Calculated properties

## ordered SnS0.5Se0.5 (#14)
r2SCAN results
remark: doubtful: it includes the strain energy of another functional's geometry
relative energy vs. Pmn21 ordering: -0.867 meV/atom

## PtNiSi2 (Pmn21)
PET-OMAD-S (machine-learned potential) results
cell volume per atom: 13.4 Å^3/atom